First-principles data

We ran rev-vdW-DF2 on the reaction Mo(Cp)* → Mo* + (Cp)* on Si-terminated hexagonal MoSi2(10-11) (remark: this method puts whole depositions too far uphill) and found that its ΔE_rxn (species adsorbed separately) is 2.17 eV. When the dissociation of adsorbed CH3N(CH)CH2CH2N(CH3)CH3 into adsorbed CH3N(CH)CH2CH2N(CH2)CH3 and H on the Al/Co-terminated CoAl(110) surface is calculated with r2SCAN+rVV10//rev-vdW-DF2 (remark: not checked against measurements; the slab's lower magnetic state isn't used), the ΔE_rxn (species adsorbed separately) is -0.45 eV. We ran r2SCAN+rVV10 on the reaction CH3* + H* → CH4(g) (recombinative desorption) at the two atoms of one dimer (Ge-CH3 and Ge-H) on otherwise clean Ge(001)-2×1 (2.56 nm² cell) (remark: not checked against measurements) and found that its reaction energy to the separated products is 0.89 eV, its ΔE_rxn (adsorbed products, before desorption) is 0.91 eV and its energy of desorption of the gaseous product is -0.01 eV. We ran rev-vdW-DF2 on the elementary step SiHN(C(CH3)(NCH3))(CH3)* → SiH* + Me-amd* over Si-terminated RhSi(011) (structure type MnP, b < a < c setting) (Me-amd: N,N'-dimethylacetamidinate) (remark: not checked against measurements) and found that its ΔE_rxn (species adsorbed separately) is 0.37 eV. When the reaction Cl* + H* → HCl(g) (recombinative desorption) at neighbouring atoms of two dimers in one row (Si-Cl and Si-H) on otherwise clean Si(001) 2×1 surface with one substitutional C atom dimerised with the first atom (2.36 nm² cell) is calculated with RPBE//r2SCAN+rVV10 (remark: not checked against measurements), the reaction energy to the separated products is 1.98 eV. We ran r2SCAN on r2SCAN+rVV10 geometries on the reaction Si-O + H2S → Si-SH + H-O of one molecule with one Si-O bond in organosilicate glass (SiCOH) with CH3/Si = 2/3 (Si27C18O45H54 model) (mean over 3 typical bonds) (remark: the same calculation in r2SCAN+rVV10 missed its lab check on reaction energies; the glass is a bond-switching model) and found that its E(product) − E(empty glass) − E(free molecule) is 1.08 eV. We ran r2SCAN+rVV10 on the reaction SiCl2(g) → SiCl2* (addition to dangling bonds; the Si atom bridges the two sites) at the two atoms of the upper terrace's last dimer (bare Si and bare Si) on clean 2×1-reconstructed Si(001) surface containing rebonded SB steps (4.73 nm² cell) (remark: not checked against measurements; the steps were kept buckled, though a level form with spins is lower in some methods) and found that its reaction energy with the separated reactants as the zero of energy, to the product is -2.68 eV. When the reaction CH2C(O)CHCC* → CCCHCO* + CH2* on Co(0001) is calculated with r2SCAN+rVV10//rev-vdW-DF2 (remark: not checked against measurements; its magnetic state may differ from rev-vdW-DF2's), the ΔE_rxn (species adsorbed separately) is 0.61 eV. When the elementary step cyclo[CH(O)CHCHCHCHCH]* + O* -> cyclo[CCHCH(O)CHCHCH]* + OH* on the Rh(211) surface is calculated with r2SCAN+rVV10//rev-vdW-DF2 (remark: not checked against measurements; the slab's lower magnetic state isn't used), the ΔE_rxn (species adsorbed separately) is 0.04 eV. We ran optB88-vdW//rev-vdW-DF2 on *CH2C(C)C → *CHC(C)C + *H over Ni(111) (remark: not checked against measurements) and found that its ΔE_rxn (species adsorbed separately) is 0.53 eV. We ran rev-vdW-DF2 on Hf(NH2)Cl* dissociation into HfCl* and NH2* on the Hf/N-terminated HfN(100) surface (remark: this method puts whole depositions too far uphill; the program warned about an electronic state) and found that its ΔE_rxn (species adsorbed separately) is 1.48 eV. When the surface reaction CH3CH_ads → CH3_ads + CH_ads over Mo(111) is calculated with RPBE//rev-vdW-DF2 (remark: not checked against measurements), the ΔE_rxn (species adsorbed separately) is -0.34 eV. When the reaction CH2CCHCCH* → CH2CCHC* + CH* on Al-terminated θ-CuAl2(001) is calculated with RPBE//rev-vdW-DF2 (remark: not checked against measurements; the surface itself rearranges), the ΔE_rxn (species adsorbed separately) is -0.27 eV. When the reaction N (adatom) + Si (top layer) → N (top layer) + Si (adatom) (an adatom's exchange into the top layer) on clean (001) surface of silicon with 2×1 periodicity (2.36 nm² cell) is calculated with RPBE//r2SCAN+rVV10 (remark: not checked against measurements; a bare dimer is flat rather than buckled in some state), the reaction energy is 0.58 eV and the ΔE_rxn, product at the best site found is 0.26 eV. We ran r2SCAN+rVV10 on the reaction O-H* + Hf(NMe2)4 → O-Hf(NMe2)3* + HNMe2 (Hf(NMe2)4 = tetrakis(dimethylamido)hafnium) at a full inhibitor layer of acetic acid (bound by AcOH + OH* → C2H3O2* + H2O; 3.9 per nm²), less one molecule per cell, on amorphous Ta2O5 with 4.7 OH per nm² (1.27 nm² cell) (remark: not checked against measurements; one patch of a glass that a learned potential made; the slab has a lower form) and found that its E(adsorbed products) − E(separated reactants) is -2.46 eV. We ran optB88-vdW//rev-vdW-DF2 on the reaction CHCHCHCHC* → CHCHCHC* + CH* on Ir(111) (remark: not checked against measurements) and found that its ΔE_rxn (species adsorbed separately) is 0.01 eV. When *CH3NHCH2 → *CH3NHCH + *H over Cu(111) is calculated with RPBE//rev-vdW-DF2 (remark: not checked against measurements), the ΔE_rxn (species adsorbed separately) is 0.33 eV. We ran optB88-vdW//r2SCAN+rVV10 on the reaction SiH2(NEt2)2 → SiH(NEt2)2* + H* (SiH2(NEt2)2 = bis(diethylamino)silane) at a full inhibitor layer of (dimethylamino)trimethylsilane (bound by SiMe3(NMe2) → SiC5H14N* + ½ H2; 2.0 per nm²) on clean W(110) (1.48 nm² cell) (remark: not checked against measurements; the inhibitors move aside, over an unknown barrier) and found that its E(adsorbed products) − E(separated reactants) is -1.32 eV. When the reaction C6H6N* + H2O → aniline + OH* at a full inhibitor layer of aniline (bound by aniline + OH* → C6H6N* + H2O; 2.7 per nm²) on a-MoO3 surface (4.1 OH nm⁻²) representing the native oxide of molybdenum (1.46 nm² cell) is calculated with optB88-vdW//r2SCAN+rVV10 (remark: r2SCAN+rVV10 missed its lab check on layers' densities and losses; one patch of a glass that a learned potential made), the reaction energy to the fully separated products, referenced to the separated reactants is 0.35 eV. We ran r2SCAN+rVV10//rev-vdW-DF2 on SiHI2(a) → SiI2(a) + H(a) on the (110) face of CsCl-prototype RuSi terminated by both Ru and Si (remark: not checked against measurements) and found that its ΔE_rxn (species adsorbed separately) is 0.62 eV. When the reaction CNH2* → CNH* + H* on Si-terminated IrSi(011) (axes b < a < c) is calculated with r2SCAN+rVV10//rev-vdW-DF2 (remark: not checked against measurements), the ΔE_rxn (species adsorbed separately) is -0.25 eV. When the reaction NH3* + Cl* → NH2* + HCl* on Al-terminated γ-TiAl(110) is calculated with rev-vdW-DF2 (remark: not checked against measurements), the ΔE_rxn (species adsorbed separately) is 0.95 eV. When the reaction [C6H6N]* + Ru(EtCp)2 → EtCp* + [C6H6N]Ru(EtCp) (Ru(EtCp)2 = bis(ethylcyclopentadienyl)ruthenium) at a full inhibitor layer of aniline (bound by aniline + OH* → C6H6N* + H2O; 3.6 per nm²), less one molecule per cell, on OH-covered wurtzite CoO(0001) (5.7 bridging OH/nm²) as a model for the native oxide on Co (1.40 nm² cell) is calculated with optB88-vdW//r2SCAN+rVV10 (remark: not checked against measurements; this method nearly closes the oxide's gap), the reaction energy to the fully separated products, referenced to the separated reactants is 2.79 eV. We ran ωB97M-V//r2SCAN+rVV10 on the reaction [C4H9S]* + Ru(EtCp)2 → EtCp* + [C4H9S]Ru(EtCp) (Ru(EtCp)2 = bis(ethylcyclopentadienyl)ruthenium) at a full inhibitor layer of butanethiol (bound by BuSH + OH* → C4H9S* + H2O; 3.0 per nm²) on hydroxylated m-ZrO2(-111) with 4.5 × 10¹⁴ bridging OH/cm² (1.33 nm² cell) (remark: not checked against measurements) and found that its reaction energy to the fully separated products, referenced to the separated reactants is 3.42 eV. We ran RPBE//rev-vdW-DF2 on the reaction Co(cyclo[CCHCHCHCH])* → Co* + cyclo[CCHCHCHCH]* on Co/Si-terminated CoSi(100) precovered with 15.4 Si per nm² (1.17 nm² cell) (remark: this method puts whole depositions too far uphill; the surface itself rearranges; the layer rearranges into a higher form than its reference, and a lower one may exist) and found that its ΔE_rxn (species adsorbed separately) is -0.09 eV. When the reaction SiMe2(NMe2)2 → SiC6H18N2(H)* (in which the surface's O-H bond parts, with what it took from the surface in brackets; SiMe2(NMe2)2 = bis(dimethylamino)dimethylsilane) on TiN(111) terminated by a full O overlayer where the next N plane would sit, with one H per three O (0.93 nm² cell) is calculated with optB88-vdW//r2SCAN+rVV10 (remark: not checked against measurements), the E(adsorbed products) − E(separated reactants) is -1.39 eV. When the dissociation of adsorbed SiClF into adsorbed SiCl and F on the Ni/Si-terminated NiSi(111) surface is calculated with rev-vdW-DF2 (remark: not checked against measurements), the ΔE_rxn (species adsorbed separately) is -0.76 eV. We ran RPBE//rev-vdW-DF2 on the reaction H2* → 2 H* on Ru(10-15) precovered with 2.4 (EtCp) per nm² (1.69 nm² cell) (remark: not checked against measurements; it may split as it lands) and found that its ΔE_rxn (species adsorbed separately) is -0.54 eV. When the elementary step *NiCl2 + *Al → *AlCl + *NiCl on the Al–Ni-terminated (110) surface of NiAl is calculated with r2SCAN+rVV10//rev-vdW-DF2 (remark: this method puts whole depositions too far uphill), the ΔE_rxn (species adsorbed separately) is -1.09 eV. We ran rev-vdW-DF2 on the dissociation of adsorbed Al(CH3)2Cl into adsorbed Al(CH3)2 and Cl on the Al/Sc-terminated Al3Sc(111) surface (remark: this method puts whole depositions too far uphill) and found that its ΔE_rxn (species adsorbed separately) is -0.16 eV. We ran r2SCAN+rVV10 on the reaction B-C + H2 → B-H + H-C of one molecule with one B-C bond in amorphous SiBCN with 8% H (modelled as Si28B24N54C8H10) (mean over 3 typical bonds) (remark: this method missed its lab check on reaction energies; the glass is a bond-switching model; this glass's gap and easiest reactions may be those of defects) and found that its E(product) − E(empty glass) − E(free molecule) is 0.45 eV. When the reaction N-H* + B2H6 → N-B2H5* + H2 (first ligand exchange) on β-Si3N4(0001) terminated with 6.0 NH2 and 6.0 NH groups per nm² (1.50 nm² cell) is calculated with HSE06-D3(BJ)//r2SCAN+rVV10 (remark: not checked against measurements; other bonds change too), the reaction energy with both reactants and products at infinite separation is -0.71 eV, the energy of the adsorbed products relative to the separated reactants, before desorption is -0.79 eV and the energy of desorption of the gaseous product is 0.08 eV.